DFT results

- Sr2AuP in Fm-3m: B1WC calculated band gap 1.09 eV
- B2 PdCu in Pm-3m, (111) biaxial strain, ε = -1.5%: r²SCAN lowest ω_opt(Γ) (< 0 if imaginary) 206.2 cm-1